DFT results

We ran MS1 on BaAgSn (space group Imm2) (remark: doubtful: it includes the strain energy of another functional's geometry) and found that its formation enthalpy is -0.59 eV per atom.
We ran OFR2 on cubic perovskite BaMoO₃ (space group Pm-3m) and found that its N(E) within ~0.2 eV of EF is 0.378 states/eV per atom.